| Compound | Case | Functional | Remark | Hf 4f7/2 core-level binding energy (CLBE, from the surface's pre-adsorption vacuum level, aligned to one measured peak) [eV] |
|---|---|---|---|---|
| fluorinated monoclinic HfO₂(001) with 7.6 × 10¹⁴ bridging F atoms/cm² | surface Hf atom (bonded to 4 O and 2 F, and to O of the adsorbate; 1.0 Å below the adsorbate-free surface's top heavy atom) beside intact adsorbed acetylacetone (enol), adsorption density 0.95 nm⁻² | PBEsol ΔSCF on r2SCAN+rVV10 geometries | its lab check passed, but had no case like this; one of several forms of this termination; the surface is metastable, as it has a lower form; its calibration, in a metal, may not carry over; less sure for a transition metal in a compound | 22.27 |
| hydroxylated anatase TiO2(001), with 4.7 terminal OH per nm² | Hf atom (bonded to 4 I, and to 2 O of the surface) of intact adsorbed HfI4, coverage 0.78 per nm² | r2SCAN ΔSCF on r2SCAN+rVV10 geometries | its lab check passed, but had no case like this; the real surface's full reconstruction is left out; its calibration, in a metal, may not carry over; less sure for a transition metal in a compound | 22.38 |
| α-quartz SiO₂(0001) with Si–O–Si bridges closing the surface and no hydroxyls | Hf atom (in Cl3Hf; bonded to 3 Cl, and to 3 O of the surface) of the adsorbed product of the step HfCl4 → HfCl3* + Cl*, adsorption density 0.70 nm⁻² | HSE06 ΔSCF on r2SCAN+rVV10 geometries | its lab check passed, but had no case like this; its calibration, in a metal, may not carry over; the product may have lower forms; less sure for a transition metal in a compound | 23.08 |
| amorphous InGaZnO4 with 6.9 OH per nm² | Hf atom (in Cl2HHfO; bonded to O and 2 Cl, and to 3 O of the surface) of the adsorbed product of the step O-HfCl3* + H2O → O-HfCl2(OH)* + HCl (earlier: HfCl4 binds at O-H and loses Cl as HCl), coverage 0.86 per nm² | HSE06 ΔSCF on r2SCAN+rVV10 geometries | its lab check passed, but had no case like this; one small patch, and a learned potential made the glass; the surface is metastable, as it has a lower form; its calibration, in a metal, may not carry over; the product may have lower forms; less sure for a transition metal in a compound | 21.13 |
| a-Ta₂O₅ functionalized with OH at 4.7 groups/nm² | Hf atom (in C4H12HfN2; bonded to 2 N, and to 3 O of the surface) of the adsorbed product of the step O-H* + O-Hf(NMe2)3* → (O)2Hf(NMe2)2* + HNMe2 (earlier: Hf(NMe2)4 binds at O-H and loses NMe2 as HNMe2), adsorption density 0.79 nm⁻² | r2SCAN ΔSCF on r2SCAN+rVV10 geometries | its lab check passed, but had no case like this; one small patch, and a learned potential made the glass; the surface is metastable, as it has a lower form; its calibration, in a metal, may not carry over; the product may have lower forms; less sure for a transition metal in a compound | 20.50 |
| Ge(100)-(2×1), with one H on each dimer atom | Hf atom (bonded to 4 Cl and H) of intact adsorbed HfCl4, coverage 0.78 per nm² | r2SCAN ΔSCF on r2SCAN+rVV10 geometries | its lab check passed, but had no case like this; its calibration, in a metal, may not carry over; less sure, as electrons probably drifted into a level that the hole pulls down; less sure for a transition metal in a compound | 22.27 |
| a-Al₂O₃ functionalized with OH at 7.2 groups/nm² | Hf atom (bonded to 4 N, and to O of the surface) of intact adsorbed Hf(NEtMe)4, adsorption density 0.45 nm⁻² | HSE06 ΔSCF on r2SCAN+rVV10 geometries | its lab check passed, but had no case like this; one small patch, and a learned potential made the glass; the surface is metastable, as it has a lower form; its calibration, in a metal, may not carry over; at best metastable, as a reacted form is lower; less sure for a transition metal in a compound | 20.91 |
| β-Si3N4(0001) with 6.0 NH2 and 6.0 NH per nm² | Hf atom (in Cl3H5HfN3Ti; bonded to 3 N, and to 3 N of the surface) of the adsorbed product of the step Hf-N-H* + TiCl4 → Hf-N-TiCl3* + HCl (earlier: HfCl4 binds at N-H and loses Cl as HCl, then NH3 replaces the grafted group's Cl with NH2, releasing HCl (three times)), coverage 0.67 per nm² | r2SCAN ΔSCF on r2SCAN+rVV10 geometries | its lab check passed, but had no case like this; its calibration, in a metal, may not carry over; the product may have lower forms; less sure for a transition metal in a compound | 19.57 |
| hydroxylated (111) surface of bixbyite-type In₂O₃ with a bridging OH coverage of 3.4 nm⁻² | Hf atom (in Cl3Hf; bonded to 3 Cl, and to 3 O of the surface) of reacted HfCl4 (split into Cl3Hf (on In and O) and Cl (on In)), adsorption density 0.56 nm⁻² | r2SCAN ΔSCF on r2SCAN+rVV10 geometries | its lab check passed, but had no case like this; its calibration, in a metal, may not carry over; other products may be lower; less sure for a transition metal in a compound | 21.11 |
| zinc-blende ZnS(110) at 1 ML H₂S (one per top Zn), a third of it split into SH and H | Hf atom (in Cl4Hf; bonded to 4 Cl, and to 2 S of the surface) of reacted HfCl4 (turned into Cl4H2HfS (with H2S from the slab, on S and Zn)), adsorption density 0.82 nm⁻² | r2SCAN ΔSCF on r2SCAN+rVV10 geometries | its lab check passed, but had no case like this; the surface is metastable, as it has a lower form; its calibration, in a metal, may not carry over; other products may be lower; less sure, as electrons probably drifted into a level that the hole pulls down; less sure for a transition metal in a compound | 22.14 |